Calculated properties

hexagonal germanium dioxide, point defect V_O, charge +1, spin 1/2, about C1 symmetry, nucleus: Ge with 4 O at 1.70 to 1.92 Å, part of the defect, 4.39 Å from the atom with the most spin
functional: DD-PBE0 on HSE06 geometries
remark: this charge is never the stable one
⁷³Ge quadrupolar coupling constant: -67.1 MHz
atomic spin population (Voronoi partitioning): 0.001 electrons